First-principles data

Formula  Space group  Case  Method  Remark  Result
rearranged form of amorphous Si3N4 with NH2 and NH  -  one impact of a neutral 25 eV O atom, incident along the normal, on a line that passes 1.12 Å from N 4.2 Å below the top and 0.41 Å from Si 5.2 Å below the top, slab at 0 K, at the moment of the greatest force on the projectile  r2SCAN molecular dynamics  one trajectory, not a mean; a learned potential made the glass  force F exerted on the projectile 68.4 eV/Å; projectile–nearest Si distance 1.15 Å; depth of the projectile relative to the highest host atom (positive below, negative above) 4.28 Å; kinetic energy of the projectile 7.20 eV
O vacancy with 2 neighboring O replaced by 2 N, near the a-Al₂O₃/a-InGaZn₄O₇ interface  -  z = 0.1 Å into amorphous Al₂O₃, with z = 0 at interface 1  HISS  one site in one model; a metastable level in HSE06; involves a charge at which two N have bonded as N2 or its anion; the defect moves or rebonds away from this site; includes a wider rearrangement of the stack; the same calculation in HSE06 missed its lab check  thermodynamic charge-state transition energy (+3/+2) measured from the valence band top of amorphous InGaZn₄O₇ 2.53 eV; thermodynamic charge-state transition energy (+2/+1) measured from the valence band top of amorphous InGaZn₄O₇ 3.26 eV
Hf₀.₂₅Zr₀.₇₅O₂ (polar orthorhombic Pca2₁) doped with Ga on 6.25% of the cation sublattice and charge-balanced by vacancies on 1.56% of O sites  -  fully relaxed, one Zr₂₃Hf₇Ga₂O₆₃ SQS, uniform shift-across (SA) switching path through Pbcm, O passing through the cation planes  HSE06 on r2SCAN+rVV10 geometries  not checked against measurements  transition-state energy for polarization switching, relative to the initial polar state 162.4 meV per formula unit
amorphous indium zinc oxide with an atomic In:Zn ratio of 1:5  -  O atom (bonded to 1 In and 3 Zn; 2.59 Å from the defect) at interstitial H (charge -1; as H on metal; nearest metals Zn at 1.7 Å, Zn at 1.7 Å, Zn at 2.6 Å, In at 2.6 Å and In at 3.3 Å)  LAK on r2SCAN geometries  such values missed their lab check; a learned potential made the glass; usually not the lowest form at this charge  ¹⁷O quadrupole coupling constant (C_Q) -2.62 MHz
4H-SiC  -  Si-on-C antisite defect next to a substitutional N impurity at the C site, 4H polytype, charge 0, spin 1/2, on the hexagonal site of C and the quasi-cubic site of C, about Cs symmetry, nucleus: Si with 4 C at 1.88 Å, 4.92 Å from the atom with the most spin  PBEsol on HSE06 geometries  this charge is never the stable one; the isotropic part lacks core polarization  isotropic hyperfine constant a(²⁹Si) -40.4 MHz; b(²⁹Si) (A∥ = a + 2b) 0.01 MHz
Ti_6 cluster supported on a WS₂ monolayer  -  lowest-energy geometry found, no chemical reaction with the support  r2SCAN+rVV10  this method missed its lab check; the intact adatom is only metastable; rests on an intact structure that is metastable against reacting with the surface  energy gain per atom on clustering of isolated adatoms (positive if clustering is favourable) 1.42 eV; dissociation energy for loss of one atom as an isolated adatom 1.89 eV
the gas-phase dissociative ionization e⁻ + Ti(NMe2)3(O2CH) → Ti(NMe2)3⁺ + O2CH + 2 e⁻  -  -  r2SCAN-D4//ωB97X-D3(BJ)  not checked against measurements  0 K thermochemical threshold energy 10.30 eV
w-AlN  -  substitutional Ti impurity at the Al site next to a substitutional Mg impurity at the Al site, lowest-energy configuration for each charge state  HSEsol  not checked against measurements  transition level ε(+1/0) measured from the VBM 0.17 eV; dε(+1/0)/dP, referenced to the VBM -4 meV/GPa; linear pressure coefficient of E_CBM − ε(+1/0) 47 meV/GPa
bare W(110) slab  -  O atom (bonded to C) of intact adsorbed tricarbonyl(1,3-cyclohexadiene)ruthenium, areal coverage of 0.88 per square nanometer  r2SCAN ΔSCF on r2SCAN+rVV10 geometries  not checked against measurements; partly dissociated, with a bond stretched by over 18%  initial-state part of the O 1s shift (relative to O bonded to C in gaseous Ru(chd)(CO)3, after adding the adsorbate-free surface's work function) 0.39 eV
Si-O bond breaking by the H₃PO₄/H₃O⁺ pair in the water-solvated Si(OSiH₃)(CH₃)₂-OSiH₃ cluster model of a low-dielectric-constant organosilicate  -  3 additional explicit water molecules, 1 M preassociated etchant, direct pathway without an adduct, not the lowest pathway found  LC-ωPBE-D3(BJ)/SMD//B3LYP-D4  this method missed its lab check  ΔG‡ at 25 °C (maximum rise in G from the reactants or any prior minimum) 88.2 kJ/mol
Al7 B1 N8  Cm, #8  substitutional C impurity at the Al site, ordered alloy, Wyckoff position 4b, coordinated by 4 N at an average distance of 1.90 Å  DD-RSH-CAM  -  C–N nearest-neighbour bond length for charge -5 1.49 Å; C off-site displacement, q = -5 1.77 Å
H:Si₀.₅Ge₀.₅(100)-2×1 (two H per dimer, one on each atom)  -  reaction Si-H* + Si2Cl6 → Si-Si(SiCl3)Cl2* + HCl (ligand exchange on a hydrogen-ended surface; SiCl3 = trichlorosilyl), 1.22 nm² supercell  HSE06-D3(BJ)//r2SCAN+rVV10  not checked against measurements; one random arrangement of the alloy  pre-reaction adsorption energy, negative when bound -0.72 eV; reaction energy from separated reactants to separated products 0.00 eV; best-site reaction energy including product desorption, from separated reactants to separated products (best of the sites found) -0.10 eV; reaction energy ΔE, separated reactants → adsorbed products (before desorption) -0.05 eV; desorption energy E_des (gaseous product) 0.05 eV
chlorinated α-Al₂O₃(0001), with 5.1 terminal Cl and 5.1 bridging OH per nm²  -  surface O atom (bonded to 2 Al, and to Si of the adsorbate; 2.0 Å below the adsorbate-free surface's top heavy atom) beside the adsorbed product of the step O-H* + SiH(NMe2)3 → O-SiH(NMe2)2* + HNMe2, areal coverage of 0.73 per square nanometer  PBEsol ΔSCF on r2SCAN+rVV10 geometries  its lab check passed, but had no case like this; the product may have lower forms  E_B(O 1s) (adsorbate-free surface E_vac = 0, calibrated to one experimental line) 539.04 eV; oxygen 1s core-electron binding energy shift (ΔCEBE) from the same level in the substrate 0.99 eV
Rh at the coincidence-site-lattice interface Cu(111)/bcc Ta(110)  -  area per solute 0.78 nm², surface cell ratio 14:10, relative rotation 10.2°, residual Ta strain 3.1% / -2.7%  RPBE  not checked against measurements; an idealized interface, with no sites tried inside the Ta  impurity segregation energy from substitutional solution in bulk copper, energetically most favourable site (negative if bound) -0.83 eV
Al1 N1 Ti2  P6₃/mmc, #194  Na diffusion by exchange with a vacancy, on the Al sublattice, in a pair with one Al vacancy  PBEsol on r2SCAN geometries  not checked against measurements; activation energies built on it missed their lab check  in-plane migration barrier, (001) plane 0.73 eV; maximum saddle-point energy of the dopant-moving jumps, with the lowest dopant–vacancy pair as zero 0.38 eV
a single In adatom on bare cubic TaN(100), distorted  -  unreacted with the surface  r2SCAN+rVV10  this method missed its lab check; the slab's magnetism may be an artefact; a soft, vacancy-free slab, unlike the real crystal  binding energy relative to the free atom (positive = bound) 2.46 eV
intermediate species in the vapor-phase ligand exchange of NbF₅ with Ga(CH₃)₃ producing Nb(CH₃)F₄ and Ga(CH₃)₂F  -  singlet state, old and new bonds both present  ωB97X-D3(BJ)  -  length of the Nb–F bond that is cleaved in the reaction 2.02 Å; bond order (Mayer) of the Nb–F bond broken on going from reactants to products 0.51; length of the Ga–C bond that is cleaved in the reaction 2.17 Å; bond order (Mayer) of the Ga–C bond broken on going from reactants to products 0.43; Nb–C separation for the bond created by the reaction 2.38 Å; Mayer bond index of the Nb-C bond that the reaction creates 0.71
Al1 Ga1 Sb2  P4̄m2, #115  substitutional Rh impurity at the Ga site, atomically ordered alloy, growth limit most favourable to defect formation, rhodium and gallium chemical potentials of -1.83 and -0.41 eV, respectively, measured from the elements  r2SCAN+rVV10 with HSE06 band edges  the defect may not keep this charge in a larger cell; not checked against measurements  E_form at the VBM (q = +2) 3.16 eV
reaction AlH3(N(CH3)3)* → AlH3* + N(CH3)3* on Al-terminated θ-CuAl2(001) precovered with 21.9 Cu per nm²  -  supercell area of 1.46 nm²  harmonic transition-state theory on r2SCAN+rVV10//rev-vdW-DF2  the same calculation in rev-vdW-DF2 missed its lab check on clean surfaces' barriers; the surface itself rearranges; the layer rearranges into a lower form than its reference; an adsorbed state may be short-lived; it may split as it lands; the layer has a lower arrangement that the search missed; counts from the reactant's rearranged layer; the layer is metastable; may be too fast, as any rise to the separated fragments isn't counted  base-10 logarithm of the forward reaction rate constant in s⁻¹ at 200 °C 5.2; base-10 logarithm of the forward reaction rate constant in s⁻¹ at 300 °C 6.6; base-10 logarithm of the forward reaction rate constant in s⁻¹ at 400 °C 7.6
the reaction Ir(C2H4)2(acac)* → Ir(CH3C(O)CHC(CH2)O)(C2H4)2* + H* on Ir(100)  -  acac: acetylacetonate  r2SCAN+rVV10//rev-vdW-DF2  the same calculation in rev-vdW-DF2 missed its lab check; it probably has a faster way to split  E_a from the adsorbed reactant 0.49 eV; apparent activation barrier, referenced to the gas-phase reactant -3.80 eV
amorphous In-Ga-Zn oxide (In:Ga:Zn = 1:4:1)  -  In atom (bonded to 5 O; to 6 O without the defect; 2.38 Å from the defect) at an O vacancy holding two H (charge +2; as one H on metal and a hydroxyl; the missing O was bonded to 1 In, 1 Ga and 2 Zn; nearest metals Zn at 1.9 Å, Zn at 2.0 Å, Ga at 2.2 Å, In at 2.4 Å and Ga at 3.5 Å)  HSE06 on r2SCAN geometries  such values missed their lab check, which had only other elements; a learned potential made the glass; the structure isn't a minimum in HSE06  C_Q(¹¹⁵In) 290 MHz
bixbyite In₂O₃  Ia3̄, #206  substitutional Mo impurity at the In site next to a substitutional Ga impurity at the In site, charge +1, spin 1, on the In site with 6 O at a mean 2.18 Å and the In site with 6 O at a mean 2.19 Å, about C1 symmetry, nucleus: Ga with 6 O at 2.00 to 2.24 Å, part of the defect, 3.35 Å from the atom with the most spin  DD-PBE0 on HSE06 geometries  the isotropic part lacks core polarization  A_iso(⁶⁹Ga) 60.3 MHz; ⁶⁹Ga anisotropic hyperfine parameter b (A∥ = a + 2b) 1.29 MHz
Cl/2H-MoS₂ (adatom on a free-standing monolayer, ε_xx = ε_yy = +4%)  -  -  rev-vdW-DF2  such values missed their lab check  transition level ε(+1/0) measured from the VBM 0.07 eV; transition level ε(+1/0) measured down from the CBM 0.83 eV; (+1/0) charge transition level relative to the vacuum level -5.87 eV; transition level ε(0/-1) measured from the VBM 0.78 eV; transition level ε(0/-1) measured down from the CBM 0.12 eV; (0/-1) charge transition level relative to the vacuum level -5.16 eV
gaseous Sb(OMe)3  -  name: trimethoxoantimony  G0W0@ωB97X-D3(BJ)//ωB97X-D3(BJ)  -  binding energy of occupied level 1, counted from the highest, with levels of like energy grouped 10.1 eV